Calculated properties

At the r2SCAN ΔSCF on r2SCAN+rVV10 geometries level, an N atom (in C2H6N; bonded to 2 C, and to Ge of the surface) of the adsorbed product of the step Zr(NMe2)4 → Zr(NMe2)3* + NMe2* on clean Ge(100)-p(2×2) surface with asymmetric dimers (coverage 0.78 per nm²) (remark: not checked against measurements; the product may have lower forms) shows a N 1s binding energy shift with respect to N bound to 2 C and one Zr in gas-phase TDMAZr of -0.24 eV, a N 1s core-level shift in the initial-state approximation, referenced to N with 2 C and one Zr as bonded neighbors in gaseous Zr[N(CH3)2]4 of 1.40 eV and a relaxation contribution to the N 1s BE shift relative to N bonded to 2 C and Zr in the free Zr(NMe2)4 molecule of -1.64 eV.